DFT results

TlCuMn2Se3 [Cmme]; r2SCAN meta-GGA; transport spin polarization for the optimal current direction 0.0 %; largest altermagnetic band splitting 0.00 eV; mean altermagnetic spin-splitting energy ⟨ΔE⟩ 0.000 eV; energy of the lowest non-altermagnetic order relative to the lowest altermagnetic order -12.6 meV per magnetic atom
VSbO3 [Pnma]; r2SCAN+U; transport spin polarization for the optimal current direction 0.0 %; largest altermagnetic band splitting 0.00 eV; mean altermagnetic spin-splitting energy ⟨ΔE⟩ 0.000 eV; energy of the lowest non-altermagnetic order relative to the lowest altermagnetic order -10.8 meV per magnetic atom
FeCoO2 [#141]; r2SCAN+U; transport spin polarization for the optimal current direction 0.0 %; largest altermagnetic band splitting 0.00 eV; mean altermagnetic spin-splitting energy ⟨ΔE⟩ 0.000 eV; energy of the lowest non-altermagnetic order relative to the lowest altermagnetic order -57.1 meV per magnetic atom
MnDy2SbO7 [#74]; r2SCAN+U; transport spin polarization for the optimal current direction 0.0 %; largest altermagnetic band splitting 0.00 eV; mean altermagnetic spin-splitting energy ⟨ΔE⟩ 0.000 eV; energy of the lowest non-altermagnetic order relative to the lowest altermagnetic order -21.2 meV per magnetic atom
Mn2CrCl6 [C2/m]; r2SCAN+U; transport spin polarization for the optimal current direction 0.0 %; largest altermagnetic band splitting 0.00 eV; mean altermagnetic spin-splitting energy ⟨ΔE⟩ 0.000 eV
V2KH7 [#38]; r2SCAN meta-GGA; transport spin polarization for the optimal current direction 0.0 %; largest altermagnetic band splitting 0.00 eV; mean altermagnetic spin-splitting energy ⟨ΔE⟩ 0.000 eV; energy of the lowest non-altermagnetic order relative to the lowest altermagnetic order -1.4 meV per magnetic atom
rubidium manganese tribromide [#194]; r2SCAN meta-GGA; transport spin polarization for the optimal current direction 0.0 %; largest altermagnetic band splitting 0.00 eV; mean altermagnetic spin-splitting energy ⟨ΔE⟩ 0.000 eV; energy of the lowest non-altermagnetic order relative to the lowest altermagnetic order -0.6 meV per magnetic atom
FeMnF6 [#13]; r2SCAN+U; transport spin polarization for the optimal current direction 0.0 %; largest altermagnetic band splitting 0.00 eV; mean altermagnetic spin-splitting energy ⟨ΔE⟩ 0.000 eV; energy of the lowest non-altermagnetic order relative to the lowest altermagnetic order -15.9 meV per magnetic atom
ferrous chromate [#109]; r2SCAN+U; transport spin polarization for the optimal current direction 0.0 %; largest altermagnetic band splitting 0.00 eV; mean altermagnetic spin-splitting energy ⟨ΔE⟩ 0.000 eV; energy of the lowest non-altermagnetic order relative to the lowest altermagnetic order -2.1 meV per magnetic atom
MnGdGe [#62]; r2SCAN meta-GGA; transport spin polarization for the optimal current direction 0.0 %; largest altermagnetic band splitting 0.00 eV; mean altermagnetic spin-splitting energy ⟨ΔE⟩ 0.000 eV; energy of the lowest non-altermagnetic order relative to the lowest altermagnetic order -30.1 meV per magnetic atom
trinickel diborate kotoite; r2SCAN meta-GGA; transport spin polarization for the optimal current direction 0.0 %; largest altermagnetic band splitting 0.00 eV; mean altermagnetic spin-splitting energy ⟨ΔE⟩ 0.000 eV; energy of the lowest non-altermagnetic order relative to the lowest altermagnetic order -4.5 meV per magnetic atom
Co2O3 [R-3c]; r2SCAN+U+rVV10; transport spin polarization for the optimal current direction 0.0 %; largest altermagnetic band splitting 0.00 eV; mean altermagnetic spin-splitting energy ⟨ΔE⟩ 0.000 eV
BaMn2Sb2 [I4/mmm]; r2SCAN meta-GGA; transport spin polarization for the optimal current direction 0.0 %; largest altermagnetic band splitting 0.00 eV; mean altermagnetic spin-splitting energy ⟨ΔE⟩ 0.000 eV
IrFe2O6 [#136]; r2SCAN meta-GGA; transport spin polarization for the optimal current direction 21 %; largest altermagnetic band splitting 0.75 eV; mean altermagnetic spin-splitting energy ⟨ΔE⟩ 0.079 eV; energy of the lowest non-altermagnetic order relative to the lowest altermagnetic order 1.7 meV per magnetic atom
potassium iron trifluoride [#65]; r2SCAN+U; transport spin polarization for the optimal current direction 0.0 %; largest altermagnetic band splitting 0.00 eV; mean altermagnetic spin-splitting energy ⟨ΔE⟩ 0.000 eV
titanium(II) oxide [#189]; r2SCAN+U; transport spin polarization for the optimal current direction 0.0 %; largest altermagnetic band splitting 0.00 eV; mean altermagnetic spin-splitting energy ⟨ΔE⟩ 0.000 eV
Fe2GeSe4 [#111]; r2SCAN meta-GGA; transport spin polarization for the optimal current direction 0.0 %; largest altermagnetic band splitting 0.00 eV; mean altermagnetic spin-splitting energy ⟨ΔE⟩ 0.000 eV; energy of the lowest non-altermagnetic order relative to the lowest altermagnetic order -16.6 meV per magnetic atom
potassium hexabromoosmate(IV) [#14]; r2SCAN+rVV10; transport spin polarization for the optimal current direction 0.0 %; largest altermagnetic band splitting 0.00 eV; mean altermagnetic spin-splitting energy ⟨ΔE⟩ 0.000 eV; energy of the lowest non-altermagnetic order relative to the lowest altermagnetic order -20.0 meV per magnetic atom
Co2As2O7 [Cm]; r2SCAN+U; transport spin polarization for the optimal current direction 0.0 %; largest altermagnetic band splitting 0.00 eV; mean altermagnetic spin-splitting energy ⟨ΔE⟩ 0.000 eV; energy of the lowest non-altermagnetic order relative to the lowest altermagnetic order -1.6 meV per magnetic atom
SnMn3Se5 [#20]; r2SCAN+rVV10; transport spin polarization for the optimal current direction 0.0 %; largest altermagnetic band splitting 0.00 eV; mean altermagnetic spin-splitting energy ⟨ΔE⟩ 0.000 eV; energy of the lowest non-altermagnetic order relative to the lowest altermagnetic order -2.4 meV per magnetic atom
NbCrCa2O6 [#14]; r2SCAN+U; transport spin polarization for the optimal current direction 0.0 %; largest altermagnetic band splitting 0.00 eV; mean altermagnetic spin-splitting energy ⟨ΔE⟩ 0.000 eV; energy of the lowest non-altermagnetic order relative to the lowest altermagnetic order -0.3 meV per magnetic atom
FeCa2LiN2 [#132]; r2SCAN meta-GGA; transport spin polarization for the optimal current direction 0.0 %; largest altermagnetic band splitting 0.00 eV; mean altermagnetic spin-splitting energy ⟨ΔE⟩ 0.000 eV; energy of the lowest non-altermagnetic order relative to the lowest altermagnetic order -20.0 meV per magnetic atom
Fe3SrO4 [#223]; r2SCAN+U; transport spin polarization for the optimal current direction 0.0 %; largest altermagnetic band splitting 0.00 eV; mean altermagnetic spin-splitting energy ⟨ΔE⟩ 0.000 eV; energy of the lowest non-altermagnetic order relative to the lowest altermagnetic order -21.2 meV per magnetic atom
CaCrO5As [#15]; r2SCAN+U; transport spin polarization for the optimal current direction 0.0 %; largest altermagnetic band splitting 0.00 eV; mean altermagnetic spin-splitting energy ⟨ΔE⟩ 0.000 eV; energy of the lowest non-altermagnetic order relative to the lowest altermagnetic order -2.0 meV per magnetic atom